First-principles data

monoclinic ordered Hf0.5Ti0.5Si (P21/m), -2.4% uniaxial strain along [001], other dimensions held | PBEsol | density of states within about 0.2 eV of the Fermi level 0.263 states/eV per atom | energy relative to the unstrained cell 7.300 meV/atom | uniaxial stress, positive in tension -6.225 GPa